YSiTe3 (R-3), element: Te by r²SCAN -> surface tellurium vacancy formation energy 2.56 eV
AlGeTe (No. 156) by r2SCAN+rVV10 -> surface tellurium vacancy formation energy 1.90 eV